Computed values

crystal; space group; system; method; remark; volume [Å³/atom]
CuGe4Se3Te2; #107; P = 2 GPa; DFT (r2SCAN); -; 22.3
TiNbMn4; F-43m; -; DFT (r2SCAN); doubtful; 13.4
Co4Ga3V; #139; -; DFT (PBEsol); -; 11.5
Co3MoNbRu; #160; -; PET-OMat-S (machine-learned potential); -; 13.1